First-principles data

Formula, Symmetry, Theory, Magnetic moment [μB/atom]
CoFe2, P-3m1, TM, 2.30
Mo2Sn2Te10V, P-3m1, optB86b-vdW, 0.08